DFT results

GeSiO4 (P21/c), -1.5% uniaxial strain along [001] | PET-OMAD-S (machine-learned potential) | strain-induced change in total energy 1.973 meV atom⁻¹ | σ_uniaxial (tensile > 0) -4.962 GPa
epsilon-Cu3Sn (Pmmn), (001)-plane biaxial strain: +0.75% | PET-OMAD-S (machine-learned potential) | strain-induced change in total energy 0.763 meV atom⁻¹ | mean in-plane stress (negative in compression) 1.128 GPa
Co1 Fe6 Mn1 (P4/mmm), (001)-plane biaxial strain: -1.5% | MEAM (force field) | strain-induced change in total energy 3.002 meV atom⁻¹ | mean in-plane stress (negative in compression) -2.623 GPa
Al1 Ga2 Sb3 (I-4m2), applied [110]–[001] shear of +0.75% | optB88-vdW | strain-induced change in total energy 0.158 meV atom⁻¹ | shear stress component 0.237 GPa
As1 Ga6 P5 (Pmm2), (100)-plane biaxial strain: +0.8% | GFN1-xTB (tight binding) | strain-induced change in total energy 1.220 meV atom⁻¹ | mean in-plane stress (negative in compression) 1.073 GPa
Cd2 O1 S1 (P3m1), (0001)-plane biaxial strain: +3.6% | optB86b-vdW | strain-induced change in total energy 14.41 meV atom⁻¹ | mean in-plane stress (negative in compression) 3.018 GPa
MgLa2TiO6 (P21/c), +1.6% uniaxial strain along [100], other dimensions held | CHGNet 0.3.0 (machine-learned potential) | strain-induced change in total energy 2.260 meV atom⁻¹ | σ_uniaxial (tensile > 0) 3.505 GPa
titanium(IV) oxide(B), (001)-plane biaxial strain: +1.6% | PET-OMat-S (machine-learned potential) | strain-induced change in total energy 6.284 meV atom⁻¹ | mean in-plane stress (negative in compression) 5.024 GPa
S1 Se1 Sn1 (P6_3mc), +1.6% (0001) biaxial strain, out-of-plane dimension fixed | PET-OMat-S+D3(BJ) (machine-learned potential) | strain-induced change in total energy 5.423 meV atom⁻¹ | mean in-plane stress (negative in compression) 2.148 GPa
anti-rutile dititanium nitride, uniaxial strain ∥ [100]: +3% | MACE-MPA-0 (machine-learned potential) | strain-induced change in total energy 6.774 meV atom⁻¹ | σ_uniaxial (tensile > 0) 5.729 GPa
α-lithium metaaluminate (R-3m), (0001)-plane biaxial strain: +1% | rigid-ion Morse (force field) | strain-induced change in total energy 2.528 meV atom⁻¹ | mean in-plane stress (negative in compression) 5.014 GPa
Ge1 Si1 W1 (P3_212), uniaxial strain ∥ [0001]: -0.75% | MACE-MPA-0 (machine-learned potential) | strain-induced change in total energy 0.721 meV atom⁻¹ | σ_uniaxial (tensile > 0) -2.172 GPa
ordered Cd0.5Zn0.5O (Cm), -3% (001) biaxial strain, out-of-plane dimension fixed | PET-OMat-S+D3(BJ) (machine-learned potential) | strain-induced change in total energy 19.66 meV atom⁻¹ | mean in-plane stress (negative in compression) -7.849 GPa
zirconium(IV) molybdate, 2D sheet, in-plane εxx = εyy = +0.5% | r2SCAN | strain-induced change in total energy 0.162 meV atom⁻¹ | mean normal membrane stress (tension positive) 0.433 N/m
niobium(IV) oxide (I4_1/amd), +3% (001) biaxial strain, out-of-plane dimension fixed | PET-OMat-S (machine-learned potential) | strain-induced change in total energy 39.18 meV atom⁻¹ | mean in-plane stress (negative in compression) 15.41 GPa
Co2 Rh1 (P-3m1), +2% (0001) biaxial strain, out-of-plane dimension fixed | SevenNet-l3i5 (machine-learned potential) | strain-induced change in total energy 6.694 meV atom⁻¹ | mean in-plane stress (negative in compression) 5.124 GPa
Ti2NbVS8 (Pmmm), +1.5% shear strain between [010] and [100] | SevenNet-0 (machine-learned potential) | strain-induced change in total energy 0.512 meV atom⁻¹ | shear stress component 0.557 GPa
Mo2 N3 Nb1 (P-6m2), +1% (10-10) biaxial strain, out-of-plane dimension fixed | PET-OMat-S (machine-learned potential) | strain-induced change in total energy 5.343 meV atom⁻¹ | mean in-plane stress (negative in compression) 7.962 GPa
Cl2 Li5 P1 S4 (Amm2), +1% (001) biaxial strain, out-of-plane dimension fixed | PET-OMAD-S (machine-learned potential) | strain-induced change in total energy 0.870 meV atom⁻¹ | mean in-plane stress (negative in compression) 0.763 GPa
ordered Sn0.5Si0.5O2 (P2), (100)-plane biaxial strain: -0.8% | PBE+D3(BJ) | strain-induced change in total energy 0.350 meV atom⁻¹ | mean in-plane stress (negative in compression) -0.529 GPa
K1 La1 O6 Sn2 (P4/mmm), uniaxial strain ∥ [001]: -1% | PBEsol | strain-induced change in total energy 1.118 meV atom⁻¹ | σ_uniaxial (tensile > 0) -2.675 GPa
CsH2PO4 (P21), -1.6% biaxial strain in the (001) plane | PBEsol | strain-induced change in total energy 2.054 meV atom⁻¹ | mean in-plane stress (negative in compression) -1.197 GPa
Al2NP (P3m1), +1% biaxial strain in the (0001) plane | PBEsol | strain-induced change in total energy 2.107 meV atom⁻¹ | mean in-plane stress (negative in compression) 2.267 GPa
Co1 Fe1 Mn2 (P4/mmm), uniaxial strain ∥ [001]: +2% | MEAM (force field) | strain-induced change in total energy 1.331 meV atom⁻¹ | σ_uniaxial (tensile > 0) 1.738 GPa
HfZrO4 (P21/m), +1.6% biaxial strain in the (001) plane, other dimensions held | PET-OMat-S+D3(BJ) (machine-learned potential) | strain-induced change in total energy 6.637 meV atom⁻¹ | mean in-plane stress (negative in compression) 5.692 GPa
potassium metaniobate (Amm2), applied [001]–[010] shear of +4.5% | PBE | strain-induced change in total energy 1.162 meV atom⁻¹ | shear stress component 0.592 GPa
Li1 Nb2 O5 (Cmmm), +2.25% uniaxial deformation along [010], cell otherwise fixed | MACE-MPA-0 (machine-learned potential) | strain-induced change in total energy 4.199 meV atom⁻¹ | σ_uniaxial (tensile > 0) 4.732 GPa
Au2 Br3 Cl3 Cs2 (Fmm2), (100)-plane biaxial strain: -2.4% | PET-OMAD-S (machine-learned potential) (remark: doubtful: this method may have relaxed the cell to another structure than the given one) | strain-induced change in total energy -5.697 meV atom⁻¹ | mean in-plane stress (negative in compression) -0.450 GPa
Be1 Br1 I1 (Ima2), (001)-plane biaxial strain: -1.2% | PBE+D3(BJ) | strain-induced change in total energy 0.669 meV atom⁻¹ | mean in-plane stress (negative in compression) -0.299 GPa
GaAlAs2 (Cm), +2% biaxial strain in the (001) plane, other dimensions held | GFN1-xTB (tight binding) | strain-induced change in total energy 7.496 meV atom⁻¹ | mean in-plane stress (negative in compression) 2.484 GPa
FeCoPtNi (Pmmm), +2% uniaxial strain along [010] | PET-OMat-S (machine-learned potential) | strain-induced change in total energy 2.148 meV atom⁻¹ | σ_uniaxial (tensile > 0) 2.841 GPa
LiZnPS4 (I-4), -1.5% biaxial strain in the (001) plane | SevenNet-l3i5 (machine-learned potential) | strain-induced change in total energy 0.908 meV atom⁻¹ | mean in-plane stress (negative in compression) -0.437 GPa